S at the Br position (SBr) in indium(I) bromide (InBr) (Cmcm) (dopant: S, 25%) was studied in rev-vdW-DF2, where its average bond length at the dopant site (5 nearest neighbors) equals 2.933 angstrom and its lattice volume change on a per-atom basis equals -6.741 %.